Computed values

r2SCAN gives Ta3As (C2/c) a states at Fermi level with spin-orbit coupling of 0.46 per eV per atom. r2SCAN predicts that PaRuIn (#12) has a states at Fermi level with spin-orbit coupling of 0.61 per eV per atom. r2SCAN gives La2Au3InGe4 (#115) a states at Fermi level with spin-orbit coupling of 0.29 per eV per atom. r2SCAN predicts that V3SnC (Cmcm) has a states at Fermi level with spin-orbit coupling of 0.39 per eV per atom. r2SCAN+rVV10 predicts that La7SiBi2N2 (#139) has a states at Fermi level with spin-orbit coupling of 0.75 per eV per atom. r2SCAN predicts that RhIr3 (I4/mmm) has a states at Fermi level with spin-orbit coupling of 0.92 per eV per atom and a cohesive energy with spin-orbit coupling of 6.14 eV/atom. r2SCAN predicts that A15 Mo3Pt (Pm-3n) has a states at Fermi level with spin-orbit coupling of 0.96 per eV per atom. r2SCAN predicts that LaNiSn (Pnma) has a states at Fermi level with spin-orbit coupling of 0.69 per eV per atom.